Computed values

gaseous OsI, name: osmium monoiodide / ωB97X-D3(BJ) / Os–I distance 2.481 Å